Computed values

A (1 0 0) slab of YSc4N5 (yttrium scandium nitride) in No. 87 (thickness t = 7.2 Å) was studied in r2SCAN, where its CBM depth below vacuum equals 2.6 eV.
A (10-10) slab of MgAgCl3 (magnesium silver chloride) in No. 162 (thickness t = 22.7 Å) was studied in HSE06, where its CBM depth below vacuum equals 3.7 eV.
A slab model of the (110) surface of Cs2LiFeCl6 (cesium lithium iron chloride) (thickness ~14 Å, F replacing the outermost Cl atoms) was studied in PBEsol, where its CBM depth below vacuum equals 5.4 eV.
Within HSE06, a (1 0 0) slab of AgPS in No. 62 (thickness t = 11.8 Å) is found to have a CBM depth below vacuum of 4.2 eV.
A (1 1 0) slab of Rb2CdZn2O4 (rubidium cadmium zinc oxide) in No. 12 (thickness t = 13.1 Å) was studied in PBEsol, where its CBM depth below vacuum equals 2.4 eV.
Within HSE06+D3, a free-standing 2D crystal of MoWS2Se2 in No. 10 (thickness of 2 layers) is found to have a CBM depth below vacuum of 3.4 eV.
Within r2SCAN, a slab model of the (010) surface of Mg5CdS6 (magnesium cadmium sulfide) (film thickness ~11 Å, {110}-oriented with respect to the parent cubic axes, Se in place of the outermost S) is found to have a CBM depth below vacuum of 3.4 eV.
Within HSE06, a (1 1 0) slab of RbTlO (rubidium thallium oxide) in No. 12 (thickness t = 10.6 Å) is found to have a CBM depth below vacuum of 1.1 eV.
Within PBEsol, the (010) surface of Si2GeN4 in P21/m (5.9 Å film) is found to have a CBM depth below vacuum of 4.6 eV.
Within HSE06+D3(BJ), a free-standing 2D crystal of SnH2F2 in No. 4 (1-layer) is found to have a CBM depth below vacuum of 1.4 eV.
Within PBEsol, a (11-20) slab of AlIn2NAs2 in No. 156 (thickness t = 7.9 Å) is found to have a CBM depth below vacuum of 4.5 eV.
Within PBEsol, a (0 0 1) slab of GaAgOS in No. 14 (thickness t = 14.6 Å) is found to have a CBM depth below vacuum of 4.7 eV.